Calculated properties

* Y2TeS2 (Immm): AMSET without the carriers' screening of phonons (r²SCAN's bands fitted to HSE06's, with spin-orbit coupling) polar optical phonon (POP) fraction of intrinsic electron scattering at 900 K 95 %, AMSET peak σS² along the most favourable axis divided by σS² along the least favourable axis at equal n-type doping and 900 K 1.6, (S²σ)_max along the best-performing axis (n-type, T = 900 K, AMSET) 15.4 μW/(cm K²), electrical conductivity σ calculated with AMSET for 10¹⁹ cm⁻³ electron doping at 900 K 10 S/cm, AMSET-calculated mobility at 900 K for an electron concentration of 10¹⁹ cm⁻³ 6 cm² V⁻¹ s⁻¹
* Ti2MoAu (P4/mmm): the Boltzmann equation for a metal (r²SCAN, scaled by Ziman's formula, with PBEsol's spin-orbit correction) ρph(77 K) from Ziman's resistivity formula 5.76 uOhm cm
* ZnBe2Te3 (Imm2), temperature: 300, mass of: Be, mass: 36.0: Boltzmann equation in r²SCAN, with Be's mass set to 36 wave-like tunneling fraction of the lattice thermal conductivity at room temperature from the Boltzmann transport equation in r2SCAN with the mass of one element altered 0.37 %, four-phonon contribution to the total scattering rate of heat-carrying phonons at room temperature with one element's mass modified (BTE, r2SCAN) 9.8 %, κ-weighted median phonon MFP at room temperature with mass substitution on one element (Boltzmann transport, r2SCAN meta-GGA) 168.5 nm, κL along a at room temperature (BTE, r2SCAN, one element's mass modified) 21.53 W/m-K, b-axis lattice thermal conductivity at room temperature (BTE, r2SCAN) with the atomic mass of one element changed 18.18 W/m-K, κL along c at room temperature (r2SCAN BTE, mass of one atomic species changed) 19.11 W/m-K
* α-Gd2Mo3O12: r²SCAN+U with the gap of HSE06, with independent particles optical constant k of the film at 365 nm 0.00, 365 nm refractive index (RI) of the film 2.31
* AgNb2Te4 (Pm): r²SCAN+rVV10 average volume per atom 25.9 Å³ per atom
* K3GdI6 (P2_1/c): DFT-r2SCAN modulus of rigidity 4 GPa, Young's modulus (Y) 11 GPa
* HfAsTe (Immm): Boltzmann equation in r²SCAN+rVV10 (remark: without scattering by electrons; metallic, and in good metals electrons carry most of the heat; the lattice part leaves out scattering by electrons, so may be too high) lattice thermal conductivity anisotropy ratio κ_max/κ_min at room temperature (BTE, r2SCAN) 1.41, 300 K lattice thermal conductivity (LTC) in the lowest-κ direction from r2SCAN Boltzmann transport calculations 10.83 W/m-K, direction-averaged lattice thermal conductivity κL at room temperature from dispersion-corrected r2SCAN 13.55 W/m-K
* tetragonal perovskite NaTaO3: DFT-r2SCAN bulk modulus B 155 GPa